DFT results

Crystal	Symmetry	Method	Result
SnFr2TeSe2	No. 12	r2SCAN+rVV10	n(Sn 5s) per atom summed over filled states 1.3; occupied Sn 5s band centre relative to the VBM -7.61 eV; n(Sn 5p) per atom summed over filled states 2.1; n(Te 5s) per atom summed over filled states 1.8; occupied Te 5s band centre relative to the VBM -9.70 eV; n(Te 5p) per atom summed over filled states 4.8
PtRu	No. 59	DFT-r2SCAN	heat of formation 0.00 eV per atom